Calculated properties

With PBE, we obtain for a (10-10) thin film of silver titanium germanide (AgTiGe) (about 12 Å thick (on the ordered crystal's own axes)) a DOS within ~0.2 eV of E_F of 0.807 states/eV per atom, an electron spin polarization in an energy window around E_F of -6.89 % and a maximum local spin moment of 0.612 Bohr magnetons.